DFT results

Compound; Symmetry; Method; Density of states within about 0.4 eV of the Fermi level [states/eV per atom]
SrIn8; I4/mmm; LDA (VWN); 0.449